aqueous cleavage of the Ti-N bond of Ti(OOH)(OH)2-NHTi(OH)3 (a cluster model of titanium nitride in peroxide) by HF, 3 additional explicit H₂O, etchant at 1 mol L⁻¹, path starting with binding of the new group at the metal center
functional: ωB97M-V/C-PCM//B3LYP-D4
remark: this method missed its lab check; includes the metal's uptake of water; the metal may hold too few waters; forms with a further bridge, which can be much lower, were left out
Gibbs energy change ΔG for forming the prereaction complex from the separated reactants at 25 °C: 16.2 kJ mol⁻¹
G_rel of the Ti–F bond-forming, H-transfer transition state TS1 (25 °C, zero at separated reactants): 21.1 kJ mol⁻¹
Gibbs free energy of the intermediate (bond intact, new non-water ligand on the metal) relative to the separated reactants at 25 °C: -46.2 kJ mol⁻¹
relative free energy of TS2 at 25 °C (Ti-N cleavage, separated reactants taken as zero): -10.0 kJ mol⁻¹
ΔGPC relative to isolated reactants (T = 25 °C): -70.7 kJ mol⁻¹

HF2⁻ attack on cluster-modeled low-k organosilicate (Si(CH3)2F-OSiH3) in water with Si-O bond rupture, 3 additional explicit water molecules, 1 M etchant, associative mechanism
functional: ωB97M-V/SMD//B3LYP-D4
remark: this method missed its lab check
Gibbs energy change ΔG for forming the prereaction complex from the separated reactants at 25 °C: 33.1 kJ mol⁻¹
first transition-state free energy referenced to the reactants at infinite separation (silicon–fluorine bond formation, 25 °C): 50.8 kJ mol⁻¹
Gibbs free energy of the intermediate (adduct) relative to the separated reactants at 25 °C: 44.8 kJ mol⁻¹
ΔG(separated reactants → TS2) for Si–O bond cleavage with transfer of hydrogen at 25 °C: 59.3 kJ mol⁻¹
ΔGPC relative to isolated reactants (T = 25 °C): 32.0 kJ mol⁻¹

Si-H bond cleavage in SiH(GeH3)F-H (SiGe cluster model) by aqueous HF, 3 additional explicit water molecules, 1 M etchant, associative mechanism
functional: LC-ωPBE-D3(BJ)/SMD//B3LYP-D4
remark: this method missed its lab check
Gibbs energy change ΔG for forming the prereaction complex from the separated reactants at 25 °C: 29.3 kJ mol⁻¹
first transition-state free energy referenced to the reactants at infinite separation (silicon–fluorine bond formation, 25 °C): 32.7 kJ mol⁻¹
Gibbs free energy of the intermediate (adduct) relative to the separated reactants at 25 °C: 24.8 kJ mol⁻¹
ΔG‡ of TS2 (Si–H scission with H transfer, 25 °C) measured from the separated reactants: 65.8 kJ mol⁻¹
ΔGPC relative to isolated reactants (T = 25 °C): -63.3 kJ mol⁻¹

aqueous-phase H2O2 oxidation of the Si-Si bond in Si(OH)2-Si on a silicon (100) surface modeled by an edge of a ten-atom silicon cage with H termination, 3 extra explicit H2O, [etchant] = 1 M, multistep oxidation pathway
functional: LC-ωPBE-D3(BJ)/SMD//B3LYP-D4
remark: this method missed its lab check
Gibbs energy change ΔG for forming the prereaction complex from the separated reactants at 25 °C: 23.4 kJ mol⁻¹
Gibbs free energy of the intermediate (adduct) relative to the separated reactants at 25 °C: 79.2 kJ mol⁻¹
TS2 free energy at 25 °C referenced to infinitely separated reactants (Si-O bond making, Si-Si and O-O bond breaking, 2 H transfers): 98.5 kJ mol⁻¹
ΔGPC relative to isolated reactants (T = 25 °C): -489.2 kJ mol⁻¹

aqueous cleavage of the Si-N bond of SiF-NH at a corner of the cage Si4(NH)6, whose other corners bear H (a cluster model of silicon nitride) by water, microsolvated by 3 additional waters, in pure water, associative channel
functional: ωB97M-V/C-PCM//B3LYP-D4
remark: this method missed its lab check
Gibbs energy change ΔG for forming the prereaction complex from the separated reactants at 25 °C: 27.2 kJ mol⁻¹
Gibbs energy change at 25 °C on going from the separated reactants to transition state 1 (Si-O formation accompanied by 3 H transfers): 89.0 kJ mol⁻¹
Gibbs free energy of the first intermediate (adduct) relative to the separated reactants at 25 °C: -14.8 kJ mol⁻¹
ΔG(IM2) relative to isolated reactants (adduct, T = 25 °C): -12.4 kJ mol⁻¹
relative free energy of TS2 at 25 °C (Si-N cleavage, separated reactants taken as zero): -16.2 kJ mol⁻¹
ΔGPC relative to isolated reactants (T = 25 °C): -92.8 kJ mol⁻¹

aqueous cleavage of the Ti-O bond of Ti(OH)3-OSi(OH)3 (a cluster model of a silicate of Ti) by water, pure-water hydrolysis, 3 explicit water molecules added
functional: PBE0-D3(BJ)/SMD//B3LYP-D4
remark: this method missed its lab check; includes the metal's uptake of water; the metal may hold too few waters; forms with a further bridge, which can be much lower, were left out
Gibbs energy change ΔG for forming the prereaction complex from the separated reactants at 25 °C: -0.3 kJ mol⁻¹
ΔGTS relative to the free reactants for Ti–O bond scission at 25 °C: 27.3 kJ mol⁻¹
ΔGPC relative to isolated reactants (T = 25 °C): 13.0 kJ mol⁻¹

ring-opening reaction between aqueous OH⁻ and the strained-SiO2 model compound SiF2O(SiH2O)2 via Si–O scission at SiF2-O, 3 additional explicit water molecules, 1 M etchant, associative mechanism
functional: r²SCAN-D4/SMD//B3LYP-D4
remark: this method missed its lab check
Gibbs energy change ΔG for forming the prereaction complex from the separated reactants at 25 °C: 25.0 kJ mol⁻¹
G_rel of the Si–O bond-forming, H-transfer transition state TS1 (25 °C, zero at separated reactants): 21.8 kJ mol⁻¹
Gibbs free energy of the intermediate (adduct) relative to the separated reactants at 25 °C: -52.7 kJ mol⁻¹
relative free energy of TS2 at 25 °C (Si-O cleavage, separated reactants taken as zero): -24.1 kJ mol⁻¹
ΔGPC relative to isolated reactants (T = 25 °C): -72.5 kJ mol⁻¹

the aqueous cleavage of the Si-O bond of Si(OSiH3)F2-OSiH3 (a cluster model of SiO2) by two HF, 3 further explicit waters, etchant at 1 mol/L, its parts already together, associative path
functional: PBE0-D3(BJ)/SMD//B3LYP-D4
remark: this method missed its lab check
Gibbs energy change ΔG for forming the prereaction complex from the separated reactants at 25 °C: 35.1 kJ mol⁻¹
first transition-state free energy referenced to the reactants at infinite separation (silicon–fluorine bond formation, 25 °C): 49.6 kJ mol⁻¹
Gibbs free energy of the first intermediate (adduct) relative to the separated reactants at 25 °C: 36.2 kJ mol⁻¹
ΔG(IM2) relative to isolated reactants (adduct, T = 25 °C): 45.4 kJ mol⁻¹
relative Gibbs energy of TS3 (Si-O scission, 25 °C, separated reactants = 0): 56.2 kJ mol⁻¹
ΔGPC relative to isolated reactants (T = 25 °C): 18.4 kJ mol⁻¹

reaction of aqueous HF plus H3O⁺ that breaks the Nb–N bond in a NbO(OH)2-NHNbO(OH)2 cluster representing the oxidized surface of niobium nitride, extra explicit H2O: 3, etchant: 1 mol/L, preassociated, pathway: metal binds incoming ligand first
functional: ωB97M-V/C-PCM//B3LYP-D4
remark: this method missed its lab check; includes the metal's uptake of water; the metal may hold too few waters; forms with a further bridge, which can be much lower, were left out
Gibbs energy change ΔG for forming the prereaction complex from the separated reactants at 25 °C: -63.2 kJ mol⁻¹
G_rel of the Nb–F bond-forming, H-transfer transition state TS1 (25 °C, zero at separated reactants): -70.0 kJ mol⁻¹
Gibbs free energy of the intermediate (bond intact, new non-water ligand on the metal) relative to the separated reactants at 25 °C: -142.8 kJ mol⁻¹
relative free energy of TS2 at 25 °C (Nb-N cleavage, separated reactants taken as zero): -89.9 kJ mol⁻¹
ΔGPC relative to isolated reactants (T = 25 °C): -205.1 kJ mol⁻¹

aqueous Si(OH)3-CH2CH2SiH3 + H2O reaction (Si–C cleavage, cluster model of SiC or SiCO), 3 additional explicit water molecules, pure water, direct pathway without an adduct
functional: r²SCAN-D4/SMD//B3LYP-D4
remark: this method missed its lab check
Gibbs energy change ΔG for forming the prereaction complex from the separated reactants at 25 °C: 10.8 kJ mol⁻¹
Gibbs energy of the transition state relative to the separated reactants (Si-O forms, Si-C breaks and 4 H transfers, 25 °C): 181.5 kJ/mol
ΔGPC relative to isolated reactants (T = 25 °C): -84.8 kJ mol⁻¹

the aqueous oxidation of the In-As bond of InCl2(H2O)-AsH2 (a cluster model of InAs) by H2O2, 3 further explicit waters, etchant at 1 mol/L, multistep oxidation
functional: LC-ωPBE-D3(BJ)/SMD//B3LYP-D4
remark: this method missed its lab check; includes the metal's uptake of water; the metal may hold too few waters
Gibbs energy change ΔG for forming the prereaction complex from the separated reactants at 25 °C: 14.2 kJ mol⁻¹
Gibbs energy of the first transition state relative to the separated reactants (As-O forms, O-O breaks and 3 H transfers, 25 °C): 130.6 kJ/mol
Gibbs energy of the intermediate relative to the separated reactants (with the bond whole and no new group other than water on the metal after the oxidant has split, 25 °C): -268.0 kJ/mol
ΔGPC relative to isolated reactants (T = 25 °C): -272.5 kJ mol⁻¹

HF2⁻ attack on SiH2(OSiH3)–OSiH3 (molecular model of HSQ) in water with cleavage of the Si–O bond, 3 additional explicit water molecules, 1 M etchant, associative mechanism
functional: ωB97M-V/SMD//B3LYP-D4
remark: this method missed its lab check
Gibbs energy change ΔG for forming the prereaction complex from the separated reactants at 25 °C: 35.6 kJ mol⁻¹
first transition-state free energy referenced to the reactants at infinite separation (silicon–fluorine bond formation, 25 °C): 43.9 kJ mol⁻¹
Gibbs free energy of the intermediate (adduct) relative to the separated reactants at 25 °C: 32.7 kJ mol⁻¹
ΔG(separated reactants → TS2) for Si–O bond cleavage with transfer of hydrogen at 25 °C: 35.1 kJ mol⁻¹
ΔGPC relative to isolated reactants (T = 25 °C): 4.1 kJ mol⁻¹

wet-chemical scission of the organosilicate low-k model compound Si(CH3)(OH)2–OSiH3 at its Si–O bond by HF2⁻ plus NH4⁺ in aqueous medium, microsolvated by 3 additional H2O, c(preassociated etchant) = 1 mol/L, associative path
functional: LC-ωPBE-D3(BJ)/SMD//B3LYP-D4
remark: this method missed its lab check
Gibbs energy change ΔG for forming the prereaction complex from the separated reactants at 25 °C: 19.4 kJ mol⁻¹
first transition-state free energy referenced to the reactants at infinite separation (silicon–fluorine bond formation, 25 °C): 75.5 kJ mol⁻¹
Gibbs free energy of the intermediate (adduct) relative to the separated reactants at 25 °C: 53.5 kJ mol⁻¹
ΔG(separated reactants → TS2) for Si–O bond cleavage with transfer of hydrogen at 25 °C: 63.6 kJ mol⁻¹
ΔGPC relative to isolated reactants (T = 25 °C): 9.9 kJ mol⁻¹

aqueous cleavage of the Si-N bond of Si(OH)3-NHSiH3 (a cluster model of silicon nitride) by water (helped by NH4⁺), 3 additional explicit water molecules, 1 M etchant, associative mechanism
functional: LC-ωPBE-D3(BJ)/SMD//B3LYP-D4
remark: this method missed its lab check
Gibbs energy change ΔG for forming the prereaction complex from the separated reactants at 25 °C: 21.8 kJ mol⁻¹
G_rel of the Si–O bond-forming, H-transfer transition state TS1 (25 °C, zero at separated reactants): 70.0 kJ mol⁻¹
Gibbs free energy of the first intermediate (adduct) relative to the separated reactants at 25 °C: 62.0 kJ mol⁻¹
G(TS2, 2 H transfers) − G(separated reactants) at 25 °C: 60.1 kJ mol⁻¹
ΔG(IM2) relative to isolated reactants (adduct, T = 25 °C): 27.2 kJ mol⁻¹
relative Gibbs energy of TS3 (Si-N scission, 25 °C, separated reactants = 0): 37.3 kJ mol⁻¹

aqueous-phase acidic Si–Br hydrolysis with H3O⁺ in a Si(SiH3)3–Br cluster representing silicon after halogen etching, 3 additional explicit water molecules, 1 M etchant, associative mechanism
functional: DLPNO-CCSD(T)/CBS//B3LYP-D4 plus ωB97M-V/SMD solvation
remark: this method missed its lab check; a structure keeps a stray imaginary mode; probably too high, as the hydronium must stay beside the bond
Gibbs energy change ΔG for forming the prereaction complex from the separated reactants at 25 °C: 37.3 kJ mol⁻¹

aqueous Si(NH2)3-NHCH3 + HF + H3O⁺ reaction (Si–N cleavage, SiCN cluster model), microsolvated by 3 additional H2O, c(preassociated etchant) = 1 mol/L, associative path
functional: ωB97M-V/C-PCM//B3LYP-D4
remark: this method missed its lab check
Gibbs energy change ΔG for forming the prereaction complex from the separated reactants at 25 °C: -59.6 kJ mol⁻¹
first transition-state free energy referenced to the reactants at infinite separation (silicon–oxygen bond formation, 25 °C): -47.0 kJ mol⁻¹
Gibbs free energy of the first intermediate (adduct) relative to the separated reactants at 25 °C: -87.2 kJ mol⁻¹
G(TS2, 3 H transfers) − G(separated reactants) at 25 °C: -69.8 kJ mol⁻¹
ΔG(IM2) relative to isolated reactants (adduct, T = 25 °C): -114.8 kJ mol⁻¹
relative free energy of TS3 (2 H transfers, 25 °C, isolated reactants = 0): -93.9 kJ mol⁻¹

Ge–Sn bond cleavage in GeH2(OH)-SnH3 (a cluster model of GeSn) by F⁻ in aqueous solution, direct mechanism with no adduct intermediate, 3 additional explicit waters, etchant concentration 1 mol/L
functional: ωB97M-V/C-PCM//B3LYP-D4
remark: this method missed its lab check
Gibbs energy change ΔG for forming the prereaction complex from the separated reactants at 25 °C: 28.2 kJ mol⁻¹
Gibbs free energy of the first transition state (Ge-F bond formation and Ge-Sn bond cleavage) relative to the separated reactants at 25 °C: 92.4 kJ mol⁻¹
Gibbs energy with respect to the infinitely separated reactants of the intermediate with the bond cleaved and a new group attached to the centre at 25 °C: 72.7 kJ mol⁻¹
Gibbs free energy of TS2 (Ge–O bond formation with H transfer) relative to the separated reactants at 25 °C: 111.8 kJ mol⁻¹
ΔGPC relative to isolated reactants (T = 25 °C): 35.4 kJ mol⁻¹

rupture of the silicon-silicon bond in SiH(OSiH3)(SiH3)-SiH3 (a molecular model of native oxide on Si) on attack by the HF2⁻ ion in water, 3 additional explicit water molecules, 1 M etchant, associative mechanism
functional: ωB97M-V/C-PCM//B3LYP-D4
remark: this method missed its lab check
Gibbs energy change ΔG for forming the prereaction complex from the separated reactants at 25 °C: 41.2 kJ mol⁻¹
Gibbs free energy of the first intermediate (adduct) relative to the separated reactants at 25 °C: 32.9 kJ mol⁻¹
ΔG‡ of TS2 (Si–Si scission, 25 °C) measured from the separated reactants: 69.3 kJ mol⁻¹
relative free energy of the bond-cleaved second intermediate bearing a new group on its center (25 °C, sum of isolated reactants set to zero): 61.1 kJ mol⁻¹
relative free energy of TS3 (2 H transfers, 25 °C, isolated reactants = 0): 68.5 kJ mol⁻¹
ΔGPC relative to isolated reactants (T = 25 °C): -99.0 kJ mol⁻¹

the aqueous cleavage of the Si-O bond of Si(OSiH3)2(OCH3)-OSiH3 (a cluster model of SiO2) by HF with H3O⁺, 3 further explicit waters, etchant at 1 mol/L, its parts already together, associative path
functional: ωB97M-V/SMD//B3LYP-D4
remark: this method missed its lab check
Gibbs energy change ΔG for forming the prereaction complex from the separated reactants at 25 °C: 22.1 kJ mol⁻¹
Gibbs energy change at 25 °C on going from the separated reactants to transition state 1 (Si-F formation accompanied by 3 H transfers): 61.8 kJ mol⁻¹
Gibbs free energy of the first intermediate (adduct) relative to the separated reactants at 25 °C: 22.5 kJ mol⁻¹
G(TS2, 2 H transfers) − G(separated reactants) at 25 °C: 47.1 kJ mol⁻¹
ΔG(IM2) relative to isolated reactants (adduct, T = 25 °C): 38.6 kJ mol⁻¹
relative Gibbs energy of TS3 (Si-O scission, 25 °C, separated reactants = 0): 38.7 kJ mol⁻¹

aqueous Si-Br scission on post-halogen-etch Si (SiH2(SiH3)-Br cluster) with F⁻ as the attacking species, 3 additional explicit water molecules, 1 M etchant, associative mechanism
functional: PBE0-D3(BJ)/SMD//B3LYP-D4
remark: this method missed its lab check
Gibbs energy change ΔG for forming the prereaction complex from the separated reactants at 25 °C: 34.9 kJ mol⁻¹
Gibbs free energy of the intermediate (adduct) relative to the separated reactants at 25 °C: -24.7 kJ mol⁻¹
ΔGPC relative to isolated reactants (T = 25 °C): -43.9 kJ mol⁻¹

Si–C bond-breaking reaction of Si(OH)3-CH2SiH3 (a cluster modeling SiC or SiCO) with OH⁻ in water, 2 additional explicit water molecules, 1 M etchant, associative mechanism
functional: DLPNO-CCSD(T)/CBS//B3LYP-D4 plus ωB97M-V/SMD solvation
remark: this method missed its lab check
Gibbs energy change ΔG for forming the prereaction complex from the separated reactants at 25 °C: -18.2 kJ mol⁻¹
first transition-state free energy referenced to the reactants at infinite separation (silicon–oxygen bond formation, 25 °C): 42.4 kJ mol⁻¹
Gibbs free energy of the intermediate (adduct) relative to the separated reactants at 25 °C: 17.9 kJ mol⁻¹
relative free energy of TS2 at 25 °C (Si-C cleavage and H transfer, separated reactants taken as zero): 79.1 kJ mol⁻¹
ΔGPC relative to isolated reactants (T = 25 °C): -92.7 kJ mol⁻¹

the aqueous cleavage of the Si-H bond of Si(OSiH3)(SiH3)(OH)-H (a cluster model of silicon with oxygen) by water, 3 further explicit waters, in pure water, associative path
functional: PBE0-D3(BJ)/SMD//B3LYP-D4
remark: this method missed its lab check
Gibbs energy change ΔG for forming the prereaction complex from the separated reactants at 25 °C: 10.5 kJ mol⁻¹
Gibbs energy change at 25 °C on going from the separated reactants to transition state 1 (Si-O formation accompanied by 2 H transfers): 79.2 kJ mol⁻¹
Gibbs free energy of the intermediate (adduct) relative to the separated reactants at 25 °C: 76.2 kJ mol⁻¹
ΔG‡ of TS2 (Si–H scission with H transfer, 25 °C) measured from the separated reactants: 80.9 kJ mol⁻¹
ΔGPC relative to isolated reactants (T = 25 °C): -68.6 kJ mol⁻¹

the aqueous oxidation of the Ge-Te bond of GeH2(OH)-TeGeH3 (a cluster model of GeTe) by H2O2, 3 further explicit waters, etchant at 1 mol/L, multistep oxidation
functional: ωB97M-V/C-PCM//B3LYP-D4
remark: this method missed its lab check
Gibbs energy change ΔG for forming the prereaction complex from the separated reactants at 25 °C: 29.2 kJ mol⁻¹
Gibbs energy of the first intermediate relative to the separated reactants (with the bond whole after the oxidant has split, 25 °C): -66.0 kJ/mol
Gibbs energy of the second intermediate relative to the separated reactants (with the bond whole after the oxidant has split, 25 °C): -102.3 kJ/mol
Gibbs energy ΔG at 25 °C of the third TS referenced to the separated reactants (Te–O bond formation accompanied by 2 hydrogen transfers): -83.0 kJ mol⁻¹
Gibbs energy of the third intermediate relative to the separated reactants (with the bond whole after the oxidant has split, 25 °C): -109.9 kJ/mol
ΔG_TS4 relative to the sum of the isolated reactants (transfer of 2 H, T = 25 °C): -98.1 kJ mol⁻¹

aqueous cleavage of the Si-O bond of Si(OH)2(O⁻)-OSiH3 (a cluster model of SiO2 in an alkali) by F⁻, 3 additional explicit water molecules, 1 M etchant, associative mechanism
functional: r²SCAN-D4/SMD//B3LYP-D4
remark: this method missed its lab check; continuum solvation is poor at so high a charge
Gibbs energy change ΔG for forming the prereaction complex from the separated reactants at 25 °C: 1.2 kJ mol⁻¹
first transition-state free energy referenced to the reactants at infinite separation (silicon–fluorine bond formation, 25 °C): 50.2 kJ mol⁻¹
Gibbs free energy of the intermediate (adduct) relative to the separated reactants at 25 °C: 39.9 kJ mol⁻¹
relative free energy of TS2 at 25 °C (Si-O cleavage, separated reactants taken as zero): 49.7 kJ mol⁻¹
ΔGPC relative to isolated reactants (T = 25 °C): 7.9 kJ mol⁻¹